First-principles data

We ran r²SCAN on tetragonal Y2NiPtC (#123) and found that its electrical resistivity at 300 K is 24 μΩ cm.